Relaxed structures from a DFT study of the reaction Cl(g) + H* → HCl(g) (abstraction by a radical) at a surface Ge atom on H-covered Ge(001)-2×1

They can include metastable forms and reference structures, such as a clean host or a free molecule. Learned potentials proposed many of the starting structures, and made any amorphous part.

A slab (ClGe112H48, net moment 1 μB), relaxed in r2SCAN+rVV10 with the first 64 atoms held:
161
Lattice="16.001 0 0 0 16.001 0 0 0 27.5" pbc="T T F"
H 2 0.829 6
H 6 0.829 6
H 10.001 0.829 6
H 14.001 0.829 6
H 2 3.171 6
H 6 3.171 6
H 10.001 3.171 6
H 14.001 3.171 6
H 2 4.829 6
H 6 4.829 6
H 10.001 4.829 6
H 14.001 4.829 6
H 2 7.171 6
H 6 7.171 6
H 10.001 7.171 6
H 14.001 7.171 6
H 2 8.83 6
H 6 8.83 6
H 10.001 8.83 6
H 14.001 8.83 6
H 2 11.172 6
H 6 11.172 6
H 10.001 11.172 6
H 14.001 11.172 6
H 2 12.83 6
H 6 12.83 6
H 10.001 12.83 6
H 14.001 12.83 6
H 2 15.172 6
H 6 15.172 6
H 10.001 15.172 6
H 14.001 15.172 6
Ge 2 2 7
Ge 6 2 7
Ge 10.001 2 7
Ge 14.001 2 7
Ge 2 6 7
Ge 6 6 7
Ge 10.001 6 7
Ge 14.001 6 7
Ge 2 10.001 7
Ge 6 10.001 7
Ge 10.001 10.001 7
Ge 14.001 10.001 7
Ge 2 14.001 7
Ge 6 14.001 7
Ge 10.001 14.001 7
Ge 14.001 14.001 7
Ge 0 2 8.414
Ge 4 2 8.414
Ge 8.001 2 8.414
Ge 12.001 2 8.414
Ge 0 6 8.414
Ge 4 6 8.414
Ge 8.001 6 8.414
Ge 12.001 6 8.414
Ge 0 10.001 8.414
Ge 4 10.001 8.414
Ge 8.001 10.001 8.414
Ge 12.001 10.001 8.414
Ge 0 14.001 8.414
Ge 4 14.001 8.414
Ge 8.001 14.001 8.414
Ge 12.001 14.001 8.414
Ge 4.033 0 9.823
Ge 7.966 0 9.823
Ge 12.024 -0.001 9.819
Ge 4.04 4 9.822
Ge 7.965 4.004 9.829
Ge 12.03 3.998 9.816
Ge 15.967 4.007 9.828
Ge 4.039 8 9.822
Ge 7.965 7.997 9.829
Ge 12.029 8.002 9.816
Ge 15.967 7.994 9.828
Ge 4.033 12.001 9.823
Ge 7.966 12.001 9.823
Ge 12.024 12.002 9.819
Ge 15.964 12.002 9.818
Ge 15.964 15.999 9.818
Ge 9.996 0.001 11.15
Ge 10.003 4 11.148
Ge 10.003 8.001 11.148
Ge 1.995 12.007 11.138
Ge 9.995 12 11.15
Ge 1.995 15.995 11.138
Ge 2.018 3.998 11.159
Ge 2.018 8.002 11.159
Ge 5.999 0.003 11.326
Ge 5.993 4.007 11.339
Ge 13.996 3.997 11.316
Ge 5.992 7.994 11.339
Ge 13.996 8.003 11.316
Ge 5.999 11.998 11.326
Ge 13.994 12.006 11.309
Ge 13.994 15.996 11.309
Ge 1.989 1.988 12.502
Ge 9.995 2.001 12.512
Ge 1.99 6 12.521
Ge 10.017 6 12.503
Ge 1.989 10.013 12.502
Ge 9.995 10 12.512
Ge 1.995 14.001 12.508
Ge 9.995 14.001 12.511
Ge 6.001 2.003 12.794
Ge 13.988 1.99 12.766
Ge 6.005 6 12.822
Ge 13.996 6.001 12.765
Ge 6.001 9.998 12.794
Ge 13.988 10.011 12.766
Ge 5.998 14.001 12.786
Ge 13.993 14.001 12.776
Ge 0.098 1.988 14.049
Ge 0.098 10.013 14.049
Ge 3.866 1.994 14.059
Ge 8.122 2.011 14.085
Ge 11.882 1.997 14.063
Ge 0.11 6.001 14.064
Ge 8.151 6.001 14.074
Ge 11.893 6.001 14.068
Ge 3.865 10.007 14.058
Ge 8.122 9.991 14.085
Ge 11.882 10.003 14.063
Ge 0.109 14.001 14.063
Ge 3.875 14.001 14.07
Ge 8.117 14.001 14.075
Ge 11.878 14.001 14.069
Ge 4.283 6.001 14.672
Ge 0.74 -0.001 15.325
Ge 3.235 0 15.326
Ge 8.753 0.002 15.334
Ge 11.249 0.001 15.329
Ge 0.698 3.989 15.312
Ge 8.775 4.009 15.343
Ge 11.265 3.997 15.325
Ge 0.699 8.012 15.313
Ge 8.774 7.992 15.343
Ge 11.265 8.004 15.325
Ge 0.74 12.002 15.324
Ge 3.235 12.002 15.326
Ge 8.753 11.999 15.334
Ge 11.249 12 15.329
Ge 3.174 3.923 15.395
Ge 3.175 8.078 15.395
Cl 5.781 6 16.398
H 0.144 3.989 16.747
H 0.144 8.011 16.747
H 0.197 0.004 16.763
H 3.769 0.009 16.768
H 11.79 0.002 16.769
H 8.261 4.008 16.787
H 11.821 3.994 16.759
H 8.26 7.992 16.787
H 11.821 8.008 16.759
H 0.197 11.995 16.763
H 3.769 11.993 16.768
H 8.223 12.003 16.778
H 11.79 12 16.769
H 8.223 15.998 16.778
H 3.608 3.741 16.859
H 3.611 8.264 16.858

A slab (ClGe112H48, net moment 1 μB), relaxed in r2SCAN+rVV10 with the first 64 atoms held:
161
Lattice="16.001 0 0 0 16.001 0 0 0 25" pbc="T T F"
H 2 0.829 6
H 6 0.829 6
H 10.001 0.829 6
H 14.001 0.829 6
H 2 3.171 6
H 6 3.171 6
H 10.001 3.171 6
H 14.001 3.171 6
H 2 4.829 6
H 6 4.829 6
H 10.001 4.829 6
H 14.001 4.829 6
H 2 7.171 6
H 6 7.171 6
H 10.001 7.171 6
H 14.001 7.171 6
H 2 8.83 6
H 6 8.83 6
H 10.001 8.83 6
H 14.001 8.83 6
H 2 11.172 6
H 6 11.172 6
H 10.001 11.172 6
H 14.001 11.172 6
H 2 12.83 6
H 6 12.83 6
H 10.001 12.83 6
H 14.001 12.83 6
H 2 15.172 6
H 6 15.172 6
H 10.001 15.172 6
H 14.001 15.172 6
Ge 2 2 7
Ge 6 2 7
Ge 10.001 2 7
Ge 14.001 2 7
Ge 2 6 7
Ge 6 6 7
Ge 10.001 6 7
Ge 14.001 6 7
Ge 2 10.001 7
Ge 6 10.001 7
Ge 10.001 10.001 7
Ge 14.001 10.001 7
Ge 2 14.001 7
Ge 6 14.001 7
Ge 10.001 14.001 7
Ge 14.001 14.001 7
Ge 0 2 8.414
Ge 4 2 8.414
Ge 8.001 2 8.414
Ge 12.001 2 8.414
Ge 0 6 8.414
Ge 4 6 8.414
Ge 8.001 6 8.414
Ge 12.001 6 8.414
Ge 0 10.001 8.414
Ge 4 10.001 8.414
Ge 8.001 10.001 8.414
Ge 12.001 10.001 8.414
Ge 0 14.001 8.414
Ge 4 14.001 8.414
Ge 8.001 14.001 8.414
Ge 12.001 14.001 8.414
Ge 4.033 0 9.823
Ge 7.966 0 9.823
Ge 12.024 -0.001 9.819
Ge 4.04 4 9.822
Ge 7.965 4.004 9.829
Ge 12.03 3.998 9.816
Ge 15.967 4.007 9.828
Ge 4.039 8 9.822
Ge 7.965 7.997 9.829
Ge 12.029 8.002 9.816
Ge 15.967 7.994 9.828
Ge 4.033 12.001 9.823
Ge 7.966 12.001 9.823
Ge 12.024 12.002 9.819
Ge 15.964 12.002 9.818
Ge 15.964 15.999 9.818
Ge 9.996 0.001 11.15
Ge 10.003 4 11.148
Ge 10.003 8.001 11.148
Ge 1.995 12.007 11.138
Ge 9.995 12 11.15
Ge 1.995 15.995 11.138
Ge 2.018 3.998 11.159
Ge 2.018 8.002 11.159
Ge 5.999 0.003 11.326
Ge 5.993 4.007 11.339
Ge 13.996 3.997 11.316
Ge 5.992 7.994 11.339
Ge 13.996 8.003 11.316
Ge 5.999 11.998 11.326
Ge 13.994 12.006 11.309
Ge 13.994 15.996 11.309
Ge 1.989 1.988 12.502
Ge 9.995 2.001 12.512
Ge 1.99 6 12.521
Ge 10.017 6 12.503
Ge 1.989 10.013 12.502
Ge 9.995 10 12.512
Ge 1.995 14.001 12.508
Ge 9.995 14.001 12.511
Ge 6.001 2.003 12.794
Ge 13.988 1.99 12.766
Ge 6.005 6 12.822
Ge 13.996 6.001 12.765
Ge 6.001 9.998 12.794
Ge 13.988 10.011 12.766
Ge 5.998 14.001 12.786
Ge 13.993 14.001 12.776
Ge 0.098 1.988 14.049
Ge 0.098 10.013 14.049
Ge 3.866 1.994 14.059
Ge 8.122 2.011 14.085
Ge 11.882 1.997 14.063
Ge 0.11 6.001 14.064
Ge 8.151 6.001 14.074
Ge 11.893 6.001 14.068
Ge 3.865 10.007 14.058
Ge 8.122 9.991 14.085
Ge 11.882 10.003 14.063
Ge 0.109 14.001 14.063
Ge 3.875 14.001 14.07
Ge 8.117 14.001 14.075
Ge 11.878 14.001 14.069
Ge 4.283 6.001 14.672
Ge 0.74 -0.001 15.325
Ge 3.235 0 15.326
Ge 8.753 0.002 15.334
Ge 11.249 0.001 15.329
Ge 0.698 3.989 15.312
Ge 8.775 4.009 15.343
Ge 11.265 3.997 15.325
Ge 0.699 8.012 15.313
Ge 8.774 7.992 15.343
Ge 11.265 8.004 15.325
Ge 0.74 12.002 15.324
Ge 3.235 12.002 15.326
Ge 8.753 11.999 15.334
Ge 11.249 12 15.329
Ge 3.174 3.923 15.395
Ge 3.175 8.078 15.395
Cl 5.781 6 16.398
H 0.144 3.989 16.747
H 0.144 8.011 16.747
H 0.197 0.004 16.763
H 3.769 0.009 16.768
H 11.79 0.002 16.769
H 8.261 4.008 16.787
H 11.821 3.994 16.759
H 8.26 7.992 16.787
H 11.821 8.008 16.759
H 0.197 11.995 16.763
H 3.769 11.993 16.768
H 8.223 12.003 16.778
H 11.79 12 16.769
H 8.223 15.998 16.778
H 3.608 3.741 16.859
H 3.611 8.264 16.858
